Simulation summary

DFT-PBEsol run on MnFePtPd (Cmmm), +2% biaxial strain in the (001) plane, other dimensions held finished: density of states within about 0.2 eV of the Fermi level = 0.965 states/eV per atom, spin polarisation near the Fermi level = -53.83 %, largest spin moment on one atom = 3.613 μB, energy relative to the unstrained cell = 13.83 meV/atom, mean in-plane stress, positive in tension = 7.796 GPa